Compound  Space group  Case  experimental value  Theory  Remark  Result
delafossite copper aluminum oxide  #166  thallium substituting for aluminum, 1 in 16  -  r2SCAN+rVV10  -  calculated largest energy gap near the Fermi level 1.843 eV; calculated ε(lowest unoccupied) − ε(highest occupied) 1.843 eV
SnAgFrF6  #149  -  -  SOGGA  -  formation energy -2.2 eV atom⁻¹
TlLa5Se3S  #8  -  -  PET-MAD-S 1.6 (machine-learned potential)  -  formation energy -1.9 eV atom⁻¹
In6Pd6Ca  #12  neutral indium antisite on the palladium site (site 1 of 2), 26-atom cell, from the pure elements  -  DFT-PBEsol  -  defect formation energy 0.8 eV
zinc blende mercury selenide  -  iridium substituting for mercury, 1 in 16  undoped HgSe (F-43m): band gap = 0.0 eV (zero-gap material)  M08-HX  -  calculated largest energy gap near the Fermi level 1.605 eV; calculated ε(lowest unoccupied) − ε(highest occupied) 1.605 eV
ordered Mg0.5Zn1.5Ga  #71  tin substituting for magnesium, 1 in 6  -  r2SCAN+rVV10  -  DOS near E_F (about ±0.4 eV) 0.278 states/eV per atom
AlIn2Sc3  #123  neutral scandium antisite on the indium site, 24-atom cell, from the pure elements  -  PET-MAD-S 1.6 (machine-learned potential)  -  defect formation energy 0.9 eV
Mg5Sr2Si3  #99  neutral silicon antisite on the magnesium site (8-fold site), 30-atom cell  -  DFT (r2SCAN)  -  average outward movement of the atoms coordinating the defect site -0.063 Å; maximum change in position of a host atom 0.162 Å
Co4ScSb2  #136  (100) facet, 7.3 Å film  -  BEEF-vdW  doubtful: it includes the strain energy of another functional's geometry  γ_surf 1.2 J/m²
WFePd6  P4/mmm  -  -  DFT (r2SCAN)  -  a 3.893 Å; c lattice constant 7.737 Å
Ni9W4  #166  neutral nickel-site vacancy (6-fold site), 52-atom cell, Ni-rich  -  DFT (r2SCAN)  -  defect formation energy 1.5 eV
Ta3Al2C  P4132  Ni substituting for Al, 1 in 16  -  DFT-PBEsol  doubtful  energy of substitution -0.6 eV
Zn2AgZr  #123  neutral zinc antisite on the zirconium site, 32-atom cell  -  DFT (r2SCAN)  -  average outward movement of the atoms coordinating the defect site -0.030 Å; maximum change in position of a host atom 0.108 Å
Ti2Co3Si  P63/mmc  Hf substituting for Ti, 1 in 12  -  SG4  -  DOS near E_F (about ±0.4 eV) 1.060 states/eV per atom
BiScS3  #11  (100) facet, 12.2 Å film  -  optB86b-vdW  -  ionization potential (IP) 6.7 eV
Co2ScLaGeSi  #44  -  -  DFT-PBEsol  -  B_0 67 GPa
Fe4La2AsPN2  #38  -  -  SCAN  doubtful: it includes the strain energy of another functional's geometry  formation energy -0.9 eV atom⁻¹
Ge13Si  R3  -  -  hybrid DFT (HSE06)  -  calculated largest energy gap near the Fermi level 0.863 eV; calculated ε(lowest unoccupied) − ε(highest occupied) 0.863 eV
Ni5As  #12  (110) facet, 12.2 Å film  -  v2-sregTM  -  DOS near E_F (about ±0.2 eV) 1.390 states/eV per atom
PdWV  #129  -  -  hybrid DFT (HSE06)  doubtful: the cell and its end members may not have kept one structure  ΔE_mix vs. P4/nmm V2Pd and P4/nmm W2Pd 41.27 meV/atom
InSnAuSe3  #63  (010) facet, 13.9 Å film  -  hybrid DFT (HSE06)  -  calculated VBM–CBM gap 1.6 eV
CdGePAs  Cc  (010) surface, 16.5 Å film  -  DFT-PBEsol  -  electron affinity χ 4.5 eV
Ga4InPt3La2  #21  lead substituting for gallium (site 1 of 3), 1 in 12  -  rev-vdW-DF2  -  DOS near E_F (about ±0.4 eV) 0.521 states/eV per atom
Ga4InPSb4  #160  -  -  DFT-PBEsol  -  lowest Γ-point phonon frequency excluding acoustic modes (imaginary reported as negative) 29.21 cm⁻¹
CrW2  -  (101)-cut slab, about 12 Å thick ({310} on the underlying cubic axes), with Mo for the outermost W  -  optB88-vdW  -  work function φ 3.8 eV
NiRu4V3  #139  (100) facet, 4.2 Å film  -  SevenNet-l3i5 (machine-learned potential)  -  γ_surf 1.8 J/m²
NiSiO3 (nickel metasilicate)  #15  neutral oxygen-site vacancy (site 3 of 3), 40-atom cell  -  DD-RSH-CAM  -  calculated largest energy gap near the Fermi level 6.175 eV; calculated ε(lowest unoccupied) − ε(highest occupied) 6.175 eV; net magnetic moment of the simulation cell (spin only) 16 μ_B; max. atomic spin moment m_s 1.862 μ_B
MoNa2Cl2F4  #12  -  -  DFT (LDA)  -  calculated VBM–CBM gap 0.2 eV
Ca6VO8  I4/mmm  neutral Ca interstitial, 30-atom cell, from the pure elements  -  DFT-PBEsol  -  defect formation energy -1.7 eV
VTiO4  #11  (010) facet, 3.7 Å film  -  HISS  -  electron affinity χ 4.2 eV
Nb3TiC2Sn2  #156  -  -  r2SCAN+SOC  -  DOS near E_F (about ±0.4 eV) 0.505 states/eV per atom
Ti2MoS6  -  sheet  -  SCAN  -  formation energy -1.1 eV atom⁻¹